Computed values

1. W2Ta2O11 [R-3m], 2D sheet, 1-layer slab: HSE06+D3(BJ) (remark: doubtful: it includes the strain energy of another functional's geometry) enthalpy of formation -2.3 eV per atom
2. In2BaPo4 [I422]: DFT (r2SCAN) enthalpy of formation -0.8 eV per atom
3. Mg2Hg4S2Te3Se [P1]: DFT (r2SCAN) enthalpy of formation -0.6 eV per atom
4. MoNbTi4Si2 [Pm]: PET-MAD-S 1.6 (machine-learned potential) enthalpy of formation -0.5 eV per atom
5. Na2GeSe3 [P21/c]: r²SCAN+D3(BJ) (remark: doubtful: it includes the strain energy of another functional's geometry) enthalpy of formation -0.9 eV per atom
6. Cd3MgTe3Se [R3m]: hybrid DFT (HSE06) enthalpy of formation -0.7 eV per atom
7. PdGeSe4 [P2/m], 2D sheet, 1-layer slab: rVV10 enthalpy of formation -0.1 eV per atom
8. RuTa5 [Cmmm]: PET-MAD-S 1.6 (machine-learned potential) enthalpy of formation -0.2 eV per atom
9. BiZr2Y2Sb [Cmcm]: PET-OMat-S (machine-learned potential) enthalpy of formation -0.7 eV per atom
10. Zn2AuPd6 [Fmmm]: hybrid DFT (HSE06) (remark: doubtful: it includes the strain energy of another functional's geometry) enthalpy of formation -0.4 eV per atom
11. GaAlAg2Te4 [Pc]: PET-OMat-S (machine-learned potential) enthalpy of formation -0.3 eV per atom
12. PdZrGe [P2_1/m]: OFR2 (remark: doubtful: it includes the strain energy of another functional's geometry) enthalpy of formation -0.9 eV per atom
13. ZnAgYLa [P4mm]: DFT-PBEsol enthalpy of formation -0.3 eV per atom
14. GaZnRhIr [F-43m]: PET-OMat-S (machine-learned potential) enthalpy of formation -0.5 eV per atom
15. InPdNi3Gd [R3m]: DFT (r2SCAN) enthalpy of formation -0.4 eV per atom
16. Sr2Ba2O3 [Cmm2]: N12 enthalpy of formation -2.0 eV per atom
17. Mg2Mo3O8 [P63mc]: r²SCAN+D3(BJ)-ATM (remark: doubtful: a label or description may not fit the structure that was computed) enthalpy of formation -2.4 eV per atom
18. InAu3Sc2 [P-3m1]: DFT (r2SCAN) enthalpy of formation -0.8 eV per atom
19. ZrIrP [Pnma]: GAM (remark: doubtful: it includes the strain energy of another functional's geometry) enthalpy of formation -1.1 eV per atom
20. HgZn2CdSTe3 [Amm2]: MACE-MPA-0 (machine-learned potential) enthalpy of formation -0.4 eV per atom
21. In2Al4N3P3 [Cm]: DFT (r2SCAN) enthalpy of formation -0.4 eV per atom
22. KAuC2 [P4/mmm]: rVV10 (remark: doubtful: it includes the strain energy of another functional's geometry) enthalpy of formation 0.1 eV per atom
23. Ca2Au2Cu [Immm]: AM05 (remark: doubtful: it relaxed to a cell whose proportions differ from the given one's by over 8%) enthalpy of formation -0.5 eV per atom
24. Ga2Rb2Se3S [P1]: DFT (r2SCAN) enthalpy of formation -1.1 eV per atom